Simulation summary

Si(100)-(2×1):H with one H on each dimer atom, etch step (*Si)2(*SiH)SiF + HF(g) + HF(g) → (*Si)2SiF2 + *SiH2 + HF(g) (HF breaking the Si-Si dimer bond, with a second HF as the proton's relay), surface area of 1.18 nm² per cell / transition-state theory on RPBE//r²SCAN+rVV10 (remark: r2SCAN+rVV10 missed its lab check on barriers) / log10 of the rate coefficient in s⁻¹ for crossing the activation barrier from the adsorbed state, 25 °C -12.2
β-phase Si3N4 (0001) surface functionalized with NH2 at 6.0 groups/nm² and NH at 6.0 groups/nm², etch step (*N)2(*NH)Sn(NH2) + HF(g) + H2O(g) → (*N)2(*NH)SnF + H2O(g) + NH3(g) (HF replacing NH2, with H2O as the proton's relay; Sn in place of the reacting Si atom), simulation cell of 1.50 nm² / transition-state theory on HSE06-D3(BJ)//r²SCAN+rVV10 (remark: r2SCAN+rVV10 missed its lab check on barriers; the products lie above the transition state) / log10 of the rate constant of crossing the barrier in s⁻¹ (from an intermediate, 25 °C) 5.4 / log10 of the rate constant of crossing the barrier in s⁻¹ (from an intermediate, 250 °C) 8.5 / log10 of the rate constant of crossing the barrier in s⁻¹ (from an intermediate, 600 °C) 10.2
α-cristobalite SiO2(101) with 4.9 Cl per nm², etch step (*O)3SiCl + HF(g) + HF(g) → (*O)3SiF + HCl(g) + HF(g) (HF replacing Cl, with a second HF as the proton's relay), 1.63 nm² cell / transition-state theory on rev-vdW-DF2//r²SCAN+rVV10 (remark: r2SCAN+rVV10 missed its lab check on barriers) / log₁₀[k(25 °C)/s⁻¹] for reaction from the adsorbed complex -4.9 / log₁₀[k(250 °C)/s⁻¹] for reaction from the adsorbed complex 1.8 / log₁₀[k(600 °C)/s⁻¹] for reaction from the adsorbed complex 5.4
chlorine-passivated silicon (001) surface with 2×1 periodicity, reaction GeH2(g) + Cl* → GeH2Cl* (insertion in a surface bond) at a surface Ge atom next to Si, A = 2.36 nm² per surface cell / transition-state theory on ωB97M-V//r²SCAN+rVV10 (remark: not checked against measurements; a barrierless path may exist) / lg(k/s⁻¹), adsorbed state → TS, at 800 °C 11.6 / lg(k/s⁻¹), adsorbed state → TS, at 1000 °C 11.8
HfF4(100) with a single extra HfF4 formula unit, ligand transfer F* + TiCl4 → Cl* + TiFCl3, which hands Cl to the added Hf atom (originally bonded to 6 F), surface area of 1.52 nm² per cell / transition-state theory on HSE06-D3(BJ)//r²SCAN+rVV10 (remark: r2SCAN+rVV10 missed its lab check on barriers; a higher saddle may lie on the way; the products lie above the transition state) / log10 of the rate coefficient in s⁻¹ for crossing the activation barrier from the adsorbed state, 150 °C 11.7 / log10 of the rate coefficient in s⁻¹ for crossing the activation barrier from the adsorbed state, 250 °C 11.9 / log10 of the rate coefficient in s⁻¹ for crossing the activation barrier from the adsorbed state, 350 °C 12.0
clean Si(001)-2×1, reaction GeH4(g) → GeH3* + H* (dissociative adsorption; GeH3 goes to the Ga atom and H to the Si atom) at the two atoms of one dimer (bare Si and bare Ga), 2.36 nm² cell / transition-state theory on rev-vdW-DF2//r²SCAN+rVV10 (remark: r2SCAN+rVV10 missed its lab check on barriers) / lg(k/s⁻¹), adsorbed state → TS, at 800 °C 11.1
Si(001)-2×1:H with one C substituent at the partner site of the first atom's dimer, reaction H* + H* → H2(g) (recombinative desorption) at neighbouring atoms of two dimers in one row (Si-H and Si-H), A = 2.36 nm² per surface cell / transition-state theory on rev-vdW-DF2//r²SCAN+rVV10 (remark: r2SCAN+rVV10 missed its lab check on barriers) / log10 of the rate constant in s⁻¹ at 400 °C -1.5 / log10 of the rate constant in s⁻¹ at 600 °C 2.1 / log10 of the rate constant in s⁻¹ at 800 °C 4.4 / log10 of the rate constant in s⁻¹ at 1000 °C 6.0
hydroxylated monoclinic HfO2(-111), with 2.3 terminal OH and 2.3 bridging OH per nm², reaction O-H* + AlMe2Cl → O-AlMeCl* + CH4 (first ligand exchange), 1.31 nm² cell / transition-state theory on rev-vdW-DF2//r²SCAN+rVV10 (remark: r2SCAN+rVV10 missed its lab check on barriers) / log10(kf/s⁻¹) at 100 °C starting from the adsorbed pre-reaction complex 6.3 / log10(kf/s⁻¹) at 200 °C starting from the adsorbed pre-reaction complex 7.8 / log10(kf/s⁻¹) at 300 °C starting from the adsorbed pre-reaction complex 8.7 / log10(kf/s⁻¹) at 400 °C starting from the adsorbed pre-reaction complex 9.4